Q: What does r2SCAN give for wurtzite-stannite Cu2HgSe4Si(230) surface?
A: The surface formation energy is 0.27 J/m².

Task: estimate the r2SCAN result for the (110) surface of LiMgPdSn in F-43m.
Answer: surface formation energy 0.89 J/m²

Q: What does r2SCAN+rVV10 give for the (011) surface of As4S5 in P21/m?
A: The surface formation energy is 0.17 J/m².

Task: estimate the PBEsol result for the (310) surface of Ti3Cu2O in P4132.
Answer: surface formation energy 2.18 J/m²